r2SCAN+rVV10//rev-vdW-DF2 predicts that Al(N(CH3)2)2(C5H4Et) adsorbed on the Al/Ru-terminated (110) surface of RuAl (remark: the same calculation in rev-vdW-DF2 missed its lab check on binding energies; an adsorbate's ring lies on the surface, and has nearly left its metal; the slab's lower magnetic state isn't used) has a harmonic free energy of adsorption at 10 Pa and 200 °C of -2.78 eV, a harmonic free energy of adsorption at 10 Pa and 300 °C of -2.39 eV and a harmonic free energy of adsorption at 10 Pa and 400 °C of -2.01 eV. LAK on r2SCAN geometries gives an In atom (bonded to 6 O at 2.06 to 2.44 Å) in amorphous In-Ga-Zn oxide (In:Ga:Zn = 4:1:1) (defect-free, quenched sample 7) (remark: such values missed their lab check, which had only other elements; a learned potential made the glass; the sign means little, as η is near 1) a quadrupole coupling constant C_Q of ¹¹⁵In of 169 MHz. r2SCAN+rVV10 gives the band of the Si-N stretch of NH2 bonded to Si (4 modes per cell) at the reacting site before the step N-H* + HfCl4 → N-HfCl3* + HCl on silicon (100)-(2×1) surface with one NH2 group and one hydrogen atom per dimer and the groups lined up on one side of the row (1.2 nm² cell) (remark: not checked against measurements) an infrared intensity per cell for polarization perpendicular to the surface of 46 km/mol. LAK ΔSCF on r2SCAN geometries gives a Ga atom (neighbours O at 1.84, 1.86, 1.90 and 1.93 Å; nearest metal Ga at 2.84 Å; 2.55 Å from the defect) at an O vacancy (charge +2; the missing O was bonded to 3 Ga; nearest metals Ga at 2.3 Å, Ga at 2.3 Å, Ga at 2.5 Å, Ga at 3.1 Å and Ga at 3.1 Å) in a-Ga2O3 (remark: not checked against measurements; a learned potential made the glass; without the cell's charged background, about 0.2 eV higher per unit of positive charge) a Ga 2p binding energy relative to the average for gallium in the defect-free film of 0.67 eV. B3LYP-D4/C-PCM predicts that H3O⁺-mediated acidic hydrolysis of the Si-H bond of Si(SiH3)2(OH)-H in water (model of silicon) (3 further explicit waters, etchant at 1 mol/L, direct path with no adduct) (remark: this method missed its lab check; probably too high, as the hydronium must stay beside the bond) has an increase in Gibbs energy at 25 °C across the pair of points setting the barrier in ωB97M-V of 121.0 kJ mol⁻¹. LAK on r2SCAN geometries gives an O atom (bonded to 2 In and 1 Ga; 3.02 Å from the defect) at an O vacancy (charge 0; the missing O was bonded to 2 In and 2 Zn; nearest metals In at 1.9 Å, In at 1.9 Å, Zn at 2.2 Å, Zn at 2.3 Å and Ga at 3.4 Å) in amorphous InGaZnO4 generated with a cooling rate of 3 K/ps (remark: such values missed their lab check; a learned potential made the glass) a C_Q(¹⁷O) of 4.66 MHz. binary-encounter-Bethe (BEB) theory on G0W0 levels//ωB97X-D3(BJ) gives gaseous InF3(CO) (name: carbonyltrifluoroindium) (remark: not checked against measurements) a peak position of the electron-impact ionization cross section of 112 eV. rev-vdW-DF2//r2SCAN+rVV10 gives the reaction WF6 → WF5* + F* (dissociative adsorption) on bare monoclinic WO3(001) (1.08 nm² cell) (remark: not checked against measurements) an E_ads before reaction (negative = bound) of -0.45 eV, a reaction energy relative to the separated reactants of -0.29 eV and a reaction energy relative to the separated reactants, product at the best site found of -0.57 eV. r2SCAN on HSE06 geometries predicts that a Zn_Y center in cubic yttrium sesquioxide (charge 0, spin 1/2, on the Y site with 6 O at a mean 2.28 Å, about C1 symmetry, nucleus: Y with 6 O at 2.25 to 2.29 Å, 2.26 Å from the atom with the most spin) (remark: a lower, rearranged state exists) has a net spin within the atom's Voronoi cell of -0.013 electrons. HSE06 ΔSCF on r2SCAN geometries gives La_Zr-Y_Zr in monoclinic zirconium(IV) oxide (space group P21/c, #14) (charge 0, atom: O with 1 O at 1.50 Å, 2 Zr at 2.13 to 2.82 Å, 1 Y at 2.20 Å and 1 La at 2.57 Å, 2.2 Å from the defect) (remark: such values missed their lab check) an O 1s XPS chemical shift vs. the equivalent site in the defect-free crystal of 3.50 eV and an O 1s binding energy minus its site-averaged value in the defect-free lattice of 3.25 eV. LAK with a full core hole on r2SCAN geometries gives an O atom (neighbours Zn at 1.84 Å (which has 4 O), Zn at 1.89 Å (4 O), In at 2.09 Å (6 O)) in amorphous oxide with a metal composition of In:Ga:Zn = 3:1:1 (defect-free, quenched sample 5, 1 eV broadening, energy scale calibrated to ZnO's measured peak) (remark: not checked against measurements; a learned potential made the glass) a peak absorption cross section at the oxygen K edge (1st peak out of 3) of 1.17 Mb, an O K-edge absorption cross section at the 2nd of 3 peaks of 0.46 Mb and an oxygen K-edge X-ray absorption cross section at peak 3 of 3 of 0.39 Mb. RPBE on r2SCAN+rVV10 geometries predicts that Ca/1H-WS2 free-standing monolayer with two adjacent top-face S monovacancies (one Ca atom) (remark: not checked against measurements) has a through-sheet diffusion barrier from above, starting at the landing site of 7.33 eV and a through-layer migration barrier for an atom landing on the lower face, relative to its landing site of 7.52 eV. r2SCAN molecular dynamics predicts that one impact of a neutral 25 eV Ar atom on β-Si3N4(0001) with 6.0 nm⁻² surface Si–H species and 6.0 nm⁻² NH (incident along the normal, on a line that passes 0.10 Å from H 0.6 Å above the top and 0.53 Å from N 0.2 Å below the top, slab at 0 K, depths below the host's highest atom, negative above it) (remark: one trajectory, not a mean) has a kinetic energy of the impinging particle at a simulation time of 1.2 fs of 25.03 eV, a kinetic energy of the impinging particle at a simulation time of 7.1 fs of 24.95 eV, a kinetic energy of the impinging particle at a simulation time of 13 fs of 23.97 eV, a kinetic energy of the impinging particle at a simulation time of 19.8 fs of 17.63 eV, a kinetic energy of the impinging particle at a simulation time of 26.2 fs of 9.62 eV and a kinetic energy of the impinging particle at a simulation time of 28.6 fs of 7.24 eV. harmonic transition-state theory on RPBE//rev-vdW-DF2 gives the reaction Al(CH3CH(CH2)CH3)3* → Al(CH3CH(CH2)CH3)2* + CH3CH(CH2)CH3* on Al-terminated θ-CuAl2(001) precovered with 1.6 dmap per nm² (1.83 nm² cell, dmap: 1-dimethylamino-2-propoxide) (remark: the surface itself rearranges; the layer rearranges into a higher form than its reference, and a lower one may exist; may be too fast, as any rise to the separated fragments isn't counted) a common logarithm of the reaction probability per surface collision from the gas phase at 300 °C, layer blocking not included of -26.1. DD-PBE0 on HSE06 geometries gives an Ir_i center in alpha-quartz silicon(IV) oxide (space group P3221, #154) (charge +2, spin 1/2, about C1 symmetry, nucleus: Ir with 5 O at 2.01 to 2.47 Å, part of the defect and with the most spin) (remark: transition-metal guests' couplings missed their lab check; much of the isotropic part may be the PAW potential's error; the PAW potential made test molecules' isotropic parts too large; the orbital term is left out, and may be large; the isotropic part lacks core polarization) an isotropic ¹⁹³Ir hyperfine coupling a of 160 MHz. r2SCAN predicts that cobalt monoaluminide (CoAl) (space group Pm-3m, #221) (in compression along [110], other stresses relaxed) (remark: run without spin, though a magnetic state lies lower at the highest stress) has an interatomic distance of the Co-Co neighbours stretched most by the load at 0% strain in compression of 2.820 Å, an interatomic distance of the Co-Co neighbours stretched most by the load at 0.8% strain in compression of 2.828 Å, an interatomic distance of the Co-Co neighbours stretched most by the load at 2% strain in compression of 2.842 Å, an interatomic distance of the Co-Co neighbours stretched most by the load at 4% strain in compression of 2.871 Å, an interatomic distance of the Co-Co neighbours stretched most by the load at 6% strain in compression of 2.912 Å and an interatomic distance of the Co-Co neighbours stretched most by the load at 8% strain in compression of 2.962 Å. ωB97X-D3(BJ) predicts that the transition state of the gas-phase protolysis SiH(N(CH3)2)(OH)2 + H2O → Si(N(CH3)2)(OH)3 + H2 (singlet path) has a H–H bond-forming distance of 1.16 Å and a Mayer BO (H-H, forming) of 0.36. r2SCAN+rVV10 gives a 6-layer stack of BN in Ab Bc Ca Ab Ca Ab stacking (sites lettered from the bottom, anions in capitals) (remark: not checked against measurements) an interlayer E_bind (per interface) of 21.71 meV Å⁻². HSE06 gives Ga on Mg's site next to Ti on Mg's site in MgO (space group Fm-3m) (charge -1, spin 1, about C2v symmetry, nucleus: Mg with 6 O at 2.10 to 2.15 Å, 2.87 Å from the atom with the most spin, mean of 4 alike) a C_Q(²⁵Mg) of 3.00 MHz, a nuclear quadrupole coupling asymmetry η of 0.54, a net spin within the atom's Voronoi cell of 0.015 electrons and a d-orbital spin population in the atom's PAW sphere of 0.002 electrons. HSE06 predicts that an As dangling bond (backed by two Ga and one Al) with added F near the interface of Al2O3 on As-terminated GaAs(001) (1.0 Å into the GaAs from interface 2, the lower As-terminated (001) face of GaAs against Al2O3) (remark: one site in one model; the passivant doesn't stay bonded at the defect; the defect moves or rebonds away from this site; this method missed its lab check) has an a_iso (75As, atom with the most spin, q = -1) of 89.4 MHz. r2SCAN on HSE06 geometries gives Si_Al-Si_Al in theta-aluminum(III) oxide (charge +1, spin 1/2, on the Al site with 4 O at a mean 1.77 Å and the Al site with 4 O at a mean 1.77 Å, about Cs symmetry, nucleus: O with 1 Si at 1.67 Å and 2 Al at 1.92 Å, 1.67 Å from the atom with the most spin, mean of 2 alike) (remark: this charge is never the stable one) a net spin within the atom's Voronoi cell of 0.056 electrons. r2SCAN molecular dynamics predicts that one impact of a neutral 50 eV Ar atom on 1L-WSe2 (incident along the normal, on a line that passes 1.12 Å from Se at the top and 1.16 Å from W 1.7 Å below the top, slab at 0 K) (remark: one trajectory, not a mean) has a kinetic energy of the atoms remaining in or on the target in the last MD frame (548 fs) of 9.33 eV, a potential energy change at the end of the simulation (548 fs) of 28.00 eV and an energy extracted by the damping forces emulating the rest of the solid over the whole 548 fs run of 5.04 eV. rev-vdW-DF2 predicts that an ordered monolayer of the phosphonic acid C18H39O3P (R-PO(OH)2 → RPO3H* + H*, R = octadecyl, H* on a surface anion) on uncoated hexagonal La2O3 (0001) (4.99 molecules per nm², 2 per cell) (remark: this kind of calculation missed its lab check; such changes were mostly too negative; protons moved, so the layer isn't quite the equation's product; includes a rearrangement of the surface) has a ΔΦ (vacuum level shift, no band bending) of 0.20 eV. r2SCAN-D4//ωB97X-D3(BJ) predicts that the prereaction complex for the ligand exchange Sn(CH3)Cl3(g) + Al(CH3)3(g) → Sn(CH3)2Cl2(g) + Al(CH3)2Cl(g) (singlet) (remark: not checked against measurements) has a H_rel (298 K, separated reactants as zero) of -32.0 kJ mol⁻¹.